clean Cu(111) compared with amorphous SiO2 with an OH density of 4.1 nm⁻², initial uptake of pentakis(dimethylamido)tantalum after the inhibitor butanethiol (100 Pa; a full layer wherever it stays), precursor pressure of 10 Pa by transition-state theory on optB88-vdW//r2SCAN+rVV10 (no better than guessing on published processes) (remark: r2SCAN+rVV10 missed its lab check on sticking probabilities; first steps on ideal surfaces, not a film's selectivity; one patch of a glass that a learned potential made; the limits are for a further step that takes 1 s or no time; the slab has a lower form; this approach missed its lab check on selectivity; uptake on Cu(111) is rough) → lower limit of log10 r_uptake(Cu(111)) − log10 r_uptake(SiO2) at 150 °C -39.8, lower limit of log10 r_uptake(Cu(111)) − log10 r_uptake(SiO2) at 250 °C -35.8, upper bound for the uptake rate on Cu(111) relative to that on SiO2, as log10, at 150 °C -29.1, upper bound for the uptake rate on Cu(111) relative to that on SiO2, as log10, at 250 °C -24.6